Calculated properties

DFT (r2SCAN) gives an O atom (bonded to 2 In and 1 Zn; 3.60 Å from the defect) at interstitial H (charge +1; as a hydroxyl; nearest metals In at 2.8 Å, In at 2.8 Å, Ga at 2.8 Å, In at 2.9 Å and Ga at 2.9 Å) in low-density amorphous InGaZnO4 (4.75 g/cm³) (remark: such values missed their lab check; a learned potential made the glass) a ¹⁷O NMR quadrupolar coupling parameter C_Q of 5.16 MHz and a quadrupolar asymmetry parameter η_Q of 0.37.
DFT (r2SCAN) gives an O atom (bonded to 3 Ga at 1.87 to 1.98 Å) in amorphous In-Ga-Zn oxide (In:Ga:Zn = 2:2:1) (defect-free, quenched sample 2) (remark: such values missed their lab check; a learned potential made the glass) a ¹⁷O NMR quadrupolar coupling parameter C_Q of 6.19 MHz and a quadrupolar asymmetry parameter η_Q of 0.26.
DFT (r2SCAN) gives an O atom (bonded to 1 In, 1 Ga and 1 Zn at 1.82 to 2.06 Å) in amorphous In-Ga-Zn oxide (In:Ga:Zn = 1:1:2) (defect-free, quenched sample 4) (remark: such values missed their lab check; a learned potential made the glass) a ¹⁷O NMR quadrupolar coupling parameter C_Q of 4.67 MHz and a quadrupolar asymmetry parameter η_Q of 0.27.
DFT (r2SCAN) gives an O atom (bonded to 2 In and 2 Zn; 2.67 Å from the defect) at an O vacancy (charge +2; the missing O was bonded to 4 In; nearest metals In at 2.2 Å, In at 2.5 Å, In at 2.6 Å, In at 2.6 Å and Zn at 2.9 Å) in a-InZnO (In:Zn = 1:3) (remark: such values missed their lab check; a learned potential made the glass) a ¹⁷O NMR quadrupolar coupling parameter C_Q of 4.11 MHz and a quadrupolar asymmetry parameter η_Q of 0.64.
LAK on r²SCAN geometries predicts that an O atom (bonded to 4 Zn; 3.96 Å from the defect) at interstitial H (charge +1; as a hydroxyl; nearest metals Zn at 2.4 Å, Zn at 2.6 Å, Zn at 2.6 Å, Zn at 2.6 Å and Zn at 2.7 Å) in a-GaZnO (Ga:Zn = 1:5) (remark: such values missed their lab check; a learned potential made the glass) has a ¹⁷O NMR quadrupolar coupling parameter C_Q of 1.47 MHz.
DFT (r2SCAN) predicts that an O atom (bonded to 3 Ga; 2.83 Å from the defect) at interstitial H (charge +1; as a hydroxyl; nearest metals Ga at 2.5 Å, Ga at 2.6 Å, Ga at 2.9 Å, Ga at 3.0 Å and Ga at 3.3 Å) in amorphous Ga2O3 (remark: such values missed their lab check; a learned potential made the glass) has a ¹⁷O NMR quadrupolar coupling parameter C_Q of 5.17 MHz and a quadrupolar asymmetry parameter η_Q of 0.52.
DFT (r2SCAN) gives an O atom (neighbours Ga at 1.90 Å (which has 4 O), In at 2.10 Å (5 O), In at 2.22 Å (5 O), In at 2.32 Å (6 O); 2.71 Å from the defect) at an O vacancy holding one H (charge +1; as H on metal; the missing O was bonded to 3 In; nearest metals In at 2.1 Å, In at 2.3 Å, In at 2.4 Å, In at 2.9 Å and Zn at 3.2 Å) in amorphous In-Ga-Zn oxide (In:Ga:Zn = 10:1:1) (remark: such values missed their lab check; a learned potential made the glass) a ¹⁷O NMR quadrupolar coupling parameter C_Q of 3.43 MHz and a quadrupolar asymmetry parameter η_Q of 0.11.
HSE06 on r²SCAN geometries predicts that an O atom (bonded to 2 Ga and 1 Zn; 3.26 Å from the defect) at interstitial H (charge -1; as H on metal; nearest metals Ga at 1.6 Å, Ga at 2.2 Å, Ga at 3.0 Å, Zn at 3.1 Å and Zn at 3.3 Å) in a-GaZnO (Ga:Zn = 1:1) (remark: such values missed their lab check; a learned potential made the glass; usually not the lowest form at this charge) has a ¹⁷O NMR quadrupolar coupling parameter C_Q of 5.87 MHz.
r²SCAN with semicore states gives an O atom (bonded to 1 In, 1 Ga and 1 Zn at 1.79 to 2.15 Å) in amorphous In-Ga-Zn oxide (In:Ga:Zn = 2:1:1) (defect-free, quenched sample 5) (remark: such values missed their lab check; a learned potential made the glass) a ¹⁷O NMR quadrupolar coupling parameter C_Q of 4.40 MHz.
LAK on r²SCAN geometries gives an O atom (bonded to 2 In and 1 Ga; 3.22 Å from the defect) at an O vacancy holding one H (charge -1; as H on metal; the missing O was bonded to 1 In and 2 Ga; nearest metals In at 1.6 Å, Ga at 1.7 Å, Ga at 2.0 Å, Zn at 3.4 Å and In at 3.8 Å) in amorphous multicomponent oxide with In, Ga and Zn cations in a mole ratio of 1:2:1 (remark: such values missed their lab check; a learned potential made the glass; metals trap two of the electrons, and in HSE06 such forms are almost never as stable as charge +1; the sign means little, as η is near 1) a ¹⁷O NMR quadrupolar coupling parameter C_Q of 4.10 MHz.
HSE06 on r²SCAN geometries gives an O atom (bonded to 3 In and 1 Zn; 3.38 Å from the defect) at an O vacancy holding two H (charge +2; as one H on metal and a hydroxyl; the missing O was bonded to 3 In; nearest metals In at 2.1 Å, In at 2.1 Å, In at 2.3 Å, In at 3.4 Å and In at 3.6 Å) in a-InZnO (In:Zn = 5:1) (remark: such values missed their lab check; a learned potential made the glass; includes a lasting rearrangement of the glass) a ¹⁷O NMR quadrupolar coupling parameter C_Q of 2.85 MHz.
DFT (r2SCAN) gives an O atom (bonded to 2 In and 2 Zn; 2.87 Å from the defect) at an O vacancy holding one H (charge -1; as H on metal; the missing O was bonded to 3 In and 1 Zn; nearest metals In at 1.9 Å, In at 2.2 Å, In at 2.2 Å, In at 2.4 Å and Zn at 2.9 Å) in amorphous multicomponent oxide with In, Ga and Zn cations in a mole ratio of 4:2:3 (remark: such values missed their lab check; a learned potential made the glass; it may ionize in a larger cell; metals trap two of the electrons, and in HSE06 such forms are almost never as stable as charge +1; the sign means little, as η is near 1) a ¹⁷O NMR quadrupolar coupling parameter C_Q of -2.42 MHz and a quadrupolar asymmetry parameter η_Q of 0.91.